tetragonal Y2MgRu (P4/mmm, tetragonal)
functional: r²SCAN
electric field gradient Vzz at Y: 1.22 ×10²¹ V/m²
asymmetry parameter of the electric field gradient at Y: 0.00
electric field gradient Vzz at Mg: -0.17 ×10²¹ V/m²
asymmetry parameter of the electric field gradient at Mg: 0.00
Mg quadrupolar coupling constant CQ (absolute value): 0.820 MHz
highest zero-field quadrupole resonance frequency of the Mg nuclei: 0.246 MHz

cubic Cu2CoO4 (Fd-3m, cubic)
functional: r2SCAN+U
mean Bader basin volume V_Bader of Cu: 7.6 Å^3
mean Bader basin volume V_Bader of Co: 10.6 Å^3
mean Bader basin volume V_Bader of O: 11.2 Å^3

orthorhombic BaLaAgS3 (Pnma, orthorhombic)
functional: r2SCAN+rVV10
centre of gravity of the occupied La 4f states with respect to the top of the valence band: -1.42 eV
per-atom electron population of the occupied S(3p) states: 5.0
centre of gravity of the occupied S 3p states with respect to the top of the valence band: -2.20 eV

Ag5Au2Te4 (C2/m)
functional: r2SCAN+rVV10
resistivity–mean free path product along the worst axis: 232 ×10⁻¹⁶ Ω m²